r²SCAN ΔSCF on r²SCAN+rVV10 geometries gives a Bi atom (in C6H18BiClSbSi2; bonded to Cl and Sb, and to O of the surface) of the adsorbed product of the step O-BiCl2* + Sb(SiMe3)3 → O-BiCl(Sb(SiMe3)2)* + SiMe3Cl (earlier: BiCl3 binds at O-H and loses Cl as HCl) on α-cristobalite SiO2(101) with 4.9 single silanols per nm² (coverage 0.61 per nm²) (remark: not checked against measurements; the product may have lower forms) an initial-state Bi 4f7/2 chemical shift referenced to Bi bonded to 3 Cl atoms in the free BiCl3 molecule of -0.91 eV.